Calculations on TiCr₂Mn (F4̄3m) with HSE yield a lowest ω_opt(Γ) (< 0 if imaginary) of 247.8 cm^-1. With GFN1-xTB (tight binding), we obtain for SiSn (P6₃mc) ((0001)-plane biaxial strain: -1.5%) a lowest ω_opt(Γ) (< 0 if imaginary) of 25.86 cm^-1.